Simulation summary

1. platinum (Pt) (Fm-3m), Li replacing Pt at the coherent twin interface with (111) twin plane: r2SCAN meta-GGA (remark: not checked against measurements) segregation energy (on the site nearest the fault plane, negative if bound) 0.055 eV, segregation energy (on the lowest site near the fault, negative if bound) -0.030 eV
2. As2Se3 (C2/m), interstitial Zn: DD-RSH-CAM distance from the Zn atom to its nearest neighbour, Se (charge +2) 2.64 Å, distance from the Zn atom to its nearest neighbour, Se (charge 0) 2.45 Å
3. Pb adatom on freestanding N-doped divacancy graphene with 4 N atoms substituted at the vacancy edge: HSE06+rVV10 on r2SCAN+rVV10 geometries (remark: the same calculation in r2SCAN+rVV10 missed its lab check) binding energy (at its deepest site, against the free atom, positive if bound) 4.65 eV, energy relative to the free atom (at the transition state for passing through) 0.37 eV, energy relative to an adatom on the pristine sheet (at its deepest site) -4.19 eV, energy relative to an adatom on the pristine sheet (at the transition state for passing through) 0.83 eV
4. amorphous Ta$_2$O$_5$ surface with an OH density of 4.7 nm⁻², MoF6 adsorbed, A = 1.27 nm², P = 10 Pa: transition-state theory on ωB97M-V//r2SCAN+rVV10 (remark: not checked against measurements; includes a surface proton's move; one patch of a glass that a learned potential made; the slab has a lower form) log10 of the equilibrium fractional coverage by the intact molecule, ignoring reactions (250 °C) -0.3
5. SiO$_2$ (amorphous, dried, strained and exposed Si, free OH: 1.4/nm²), Cl atom (bonded to Hf; one of 4 alike) of intact adsorbed HfCl4, 0.69 nm⁻² coverage: r2SCAN ΔSCF on r2SCAN+rVV10 geometries (remark: not checked against measurements; one small patch, and a learned potential made the glass; the surface is metastable, as it has a lower form; at best metastable, as a reacted form is lower) core-level Cl 2p3/2 binding-energy shift (relative to Cl bonded to Hf in gaseous HfCl4) -1.15 eV, initial-state part of the Cl 2p3/2 shift (relative to Cl bonded to Hf in gaseous HfCl4) -0.43 eV, final-state (screening) part of the Cl 2p3/2 shift (relative to Cl bonded to Hf in gaseous HfCl4) -0.72 eV
6. amorphous InGaZnO$_4$, O vacancy (charge +1; the missing O was bonded to 2 In and 1 Ga; nearest metals In at 1.7 Å, Ga at 1.9 Å, In at 2.3 Å, Ga at 3.7 Å and Ga at 3.7 Å): HSE06 on r2SCAN geometries (remark: not checked against measurements; a learned potential made the glass; this form is never the stable one in HSE06) standard deviation of the whole ESR pattern from In, Ga and H hyperfine splittings 118.5 mT, standard deviation of the whole ESR pattern from In, Ga and H hyperfine splittings (without the nucleus that adds most) 33.3 mT, participation ratio of the spin (as a share of a cell of about 170 atoms) 0.057
7. Hf$_{0.5}$Zr$_{0.5}$O$_2$ + 12.5 at.% Te (cation basis), orthorhombic Pbca, antipolar, fully relaxed, single Hf$_{14}$Zr$_{14}$Te$_4$O$_{64}$ SQS: r2SCAN+rVV10 (remark: not checked against measurements) energy relative to the polar Pca21 phase 10.7 meV per formula unit
8. Br⁺ fragment ion production via e⁻ + GaHBr$_2$ → GaHBr + Br⁺ + 2e⁻ in the gas phase: ωB97M-V//ωB97X-D3(BJ) (remark: not checked against measurements) thermochemical threshold energy at 0 K 15.35 eV